Calculated properties

Crystal, Symmetry, Functional, Remark, Result
BaSrGa2Ge2, P63/mmc, r2SCAN, -, Bader volume averaged over Ba sites 28.8 Å³; Bader volume averaged over Sr sites 20.4 Å³; Bader volume averaged over Ga sites 23.8 Å³; Bader volume averaged over Ge sites 30.7 Å³
Rb2TiF8, C2/m, r2SCAN shifted to the HSE06 gap, -, "direct absorption edge (α = 1 μm⁻¹) 5.53 eV; computed absorption threshold measured from the band-gap energy 0.04 eV; direct absorption edge (α = 10 μm⁻¹) 5.70 eV; linear absorption coefficient (direct transitions, 589 nm) 0.00 per μm; ideal PCE at 0.5 μm absorber thickness (direct transitions only) 0.0 %"
ordered Sr0.5Ca0.5MgIn, P-3m1, r2SCAN, -, "optical dielectric constant (real part, 633 nm) -5.5; imaginary dielectric function ε2(633 nm) 18"
Eu5Re2O12, C2/m, r2SCAN, -, shortest Re–O distance 1.87 Å; shortest Eu–O distance 2.30 Å
CsCrF4, P-62m, r2SCAN+U, -, electric field gradient Vzz at Cs -3.35 ×10²¹ V/m²; EFG asymmetry (Cs) 0.50; Cs NQCC (absolute value) 0.277 MHz; highest Cs NQR frequency 0.058 MHz; electric field gradient Vzz at Cr 3.90 ×10²¹ V/m²; EFG asymmetry (Cr) 0.02
CaCu2SiSe4, I-42m, r2SCAN, -, me* in the ab plane 0.21 m0; electron m* (∥ c) 0.18 m0
MgRh3Si7, R-3c, r2SCAN, -, reflectance dip wavelength 520 nm; reflectance at the dip 46 %
CsLi2BaBr5, P4/mmm, r2SCAN+rVV10, -, Bader volume averaged over Cs sites 39.2 Å³; Bader volume averaged over Li sites 4.0 Å³; Bader volume averaged over Ba sites 27.0 Å³; Bader volume averaged over Br sites 40.3 Å³
LaAu2, I41/amd, r2SCAN, -, average net Bader charge per La atom 1.69 e; average net Bader charge per Au atom -0.85 e
TmMn12, I-4m2, r2SCAN, "metallic, and in good metals electrons carry most of the heat", bulk-to-shear modulus ratio 1.09; P-wave velocity VP 4.73 km s⁻¹; shear-wave speed cs 3.04 km s⁻¹; Debye sound velocity vD 3.34 km s⁻¹; Debye temp. 397 K; minimum lattice contribution to the thermal conductivity 0.96 W/(m·K)
RbLaMgTe3, Cmcm, r2SCAN+rVV10, -, cell volume per atom 38 Å³ per atom
MnPtSnO6, P42nm, r2SCAN+U shifted to the HSE06 gap, -, n(0) 2.53; electronic contribution to the dielectric constant 6.41; refractive index n (λ = 589 nm) 2.79; birefringence in the long-wavelength limit 0.175; refractive-index anisotropy at 589 nm 0.150; direct absorption edge (α = 1 μm⁻¹) 2.13 eV
Rb2Na2PuSe4, C2/m, r2SCAN+rVV10, -, energy above hull (E_hull) 53 meV/atom; E_coh 3.47 eV atom⁻¹; ρ 4.79 g/cm³; heat of formation with spin-orbit effects included -1.431 eV atom⁻¹
RaInSb, Pnma, r2SCAN+rVV10, -, "antimony 5p band centre (filled states only, Fermi level at zero) -1.99 eV"
Zr4Nb2Au3C3, C2/c, r2SCAN, -, "electron occupation of the 2p subshell per carbon atom 3.2; carbon 2p band centre (filled states only, Fermi level at zero) -3.60 eV"
In4Bi3, R-3, r2SCAN+rVV10, -, "colour parameter L* 89; CIELAB a* (+ red, − green) -1; b* 1; C* 1"
Ta3Nb2W, Imma, r2SCAN, -, imaginary part of the dielectric constant due to interband transitions at 0.5 eV 65; imaginary part of the dielectric constant due to interband transitions at 0.75 eV 21; imaginary part of the dielectric constant due to interband transitions at 1 eV 10; imaginary part of the dielectric constant due to interband transitions at 1.25 eV 9.1; imaginary part of the dielectric constant due to interband transitions at 1.5 eV 11; imaginary part of the dielectric constant due to interband transitions at 2 eV 13
W5Al, Cmmm, r2SCAN, -, density of states at the Fermi level 0.42 per eV per atom
Ba2Pt2Sn, Immm, r2SCAN, -, E_f -0.9 eV atom⁻¹
Rb6Ag2O, P63mc, r2SCAN, -, (ρλ)_max (worst transport axis) 69.2 ×10⁻¹⁶ Ω m²
YNi2Cu, R-3m, r2SCAN, -, shortest Ni–Cu distance 2.38 Å; shortest Y–Ni distance 2.66 Å
Y5PtSb2, Pnma, r2SCAN+rVV10, -, modulus of rigidity 38.3 GPa; Young modulus 96.9 GPa; Poisson's ratio (μ) 0.27; ρ 6.77 g/cm³; bulk modulus (K) 68.2 GPa; elastic anisotropy (universal index) 0.40
TlCeAgS3, Cmcm, r2SCAN+rVV10 shifted to the HSE06 gap, -, "computed absorption threshold measured from the band-gap energy 0.34 eV; direct absorption edge (α = 10 μm⁻¹) 2.03 eV; linear absorption coefficient (direct transitions, 589 nm) 12 per μm; ideal PCE at 0.5 μm absorber thickness (direct transitions only) 22.9 %"
La5Pd5Cu2, C2/m, r2SCAN, -, "electron occupation of the 3d subshell per copper atom 9.7; copper 3d band centre (filled states only, Fermi level at zero) -3.11 eV"
Ta3Ga2, P4/mbm, r2SCAN, -, electric field gradient Vzz at Ga -2.75 ×10²¹ V/m²; EFG asymmetry (Ga) 0.12; Ga NQCC (absolute value) 11.4 MHz; highest Ga NQR frequency 5.70 MHz
Ba3SnGe2O8, P-3m1, r2SCAN, -, electron effective mass for density of states calculations 3.9 m0; effective density of states in the conduction band at room temperature 1.9e+20 cm^-3; CB1–CB2 separation 0.00 eV; hole eff. mass 2.3 m0; valence-band density-of-states effective mass 3.9 m0; hole effective density of states (Nv) at room temperature 1.9e+20 cm^-3
Tl2MnNpTe4, P2/m, r2SCAN+rVV10, -, orbital-resolved DOS at EF for Te 5p (eV⁻¹ per Te atom) 0.098
C26H32CaN2O14P2, P-1, HSE06, -, computed band gap 3.6 eV
Ti6IrZn5, Cmmm, r2SCAN, -, average net Bader charge per Ti atom 1.21 e; average net Bader charge per Ir atom -2.41 e; average net Bader charge per Zn atom -0.97 e
YRuRh2Ga4, R-3m, r2SCAN, -, hyperbolic bandwidth 0.00 eV; average imaginary part of the interband relative permittivity (800–2500 nm) 25
ordered CoTe1.5Se0.5, C2/m, r2SCAN+rVV10, -, density of states at the Fermi level 0.49 per eV per atom
Ba2Pd3Sn4Bi, P-4m2, r2SCAN, -, E_f -0.6 eV atom⁻¹